Simulation summary

1. Cs2Cu5Se4 in Cmcm, no. 63: DFT (r2SCAN) states at the Fermi level 0.37 per eV per atom
2. BaZn6Al2 in P4/mmm, no. 123: DFT (r2SCAN) states at the Fermi level 0.31 per eV per atom
3. K2Ce2PuS6 in C2/m, no. 12: r2SCAN+rVV10 states at the Fermi level 1.12 per eV per atom
4. TiMnPd4 in C2/m, no. 12: DFT (r2SCAN) states at the Fermi level 0.47 per eV per atom